Hf3O10Sn2 in No. 166 by r2SCAN => density 9.603 g/cm³, mean distance to the nearest neighbour 2.175 Å, lattice constant a 3.535 Å, lattice constant c 44.72 Å, mean distance from the Sn site to its 8 nearest neighbours 2.196 Å
Cd2HgSeTe3Zn in No. 25 by TASK => hole mass (harmonic mean over directions) 0.247 m_e
B1 SeY by LDA => formation energy -1.95 eV/atom
Na3Mn2SbO6 in C2/m by PBEsol (remark: doubtful: two programs disagree under PBEsol) => theoretical band gap 0.23 eV
Co3NiRu2 in No. 6, under 4.5 GPa pressure by optPBE-vdW => theoretical band gap 0.00 eV
SrSbO3 in C2/m by HSE06 => volume 14.3 Å³/atom
Ge2O7Pb3 in No. 167 by r2SCAN => theoretical band gap 2.74 eV
Sn4Si7C in P3m1 by HSE06 => formation energy 0.47 eV/atom
Hf2Pt3Ru3 in No. 47 by optB88-vdW => density of states within about 0.2 eV of the Fermi level 0.912 states/eV per atom
TiWS2Se2 in P-3m1, -0.5% biaxial strain in the (0001) plane by HSE06+D3(BJ) => theoretical band gap 0.00 eV
Rh2NiAl4 in R-3m by r2SCAN => volume 14.1 Å³/atom
WOBr2I2 in P-1, P-1 order with 57% unlike pairs by rev-vdW-DF2 => energy relative to the C2/m order 5.615 meV/atom